First-principles data

When the reaction H2* → 2 H* on Si-terminated NiSi2(111) precovered with 7.8 H per nm² (slab area 1.15 × 10⁻¹⁴ cm² per cell) is calculated with rev-vdW-DF2 (remark: DFT didn't follow the whole path), the H–H separation in the transition state of the bond undergoing scission is 1.20 angstrom, the imaginary frequency of the transition state (magnitude, rigid slab) is 774 cm^-1, the Bader charge on the adsorbate in the transition state (net) is -0.24 e and the change in forward activation energy on including zero-point energy is 0.02 eV.

When the reaction H2* + I* → HI* + H* on Si-terminated ZrSi2(021) (axes c < a < b) is calculated with rev-vdW-DF2, the H–H separation in the transition state of the bond undergoing scission is 0.99 angstrom, the length of the forming H-I bond in the transition state is 1.95 angstrom, the imaginary frequency of the transition state (magnitude, rigid slab) is 61 cm^-1, the Bader charge on the adsorbate in the transition state (net) is -0.55 e and the change in forward activation energy on including zero-point energy is -0.11 eV.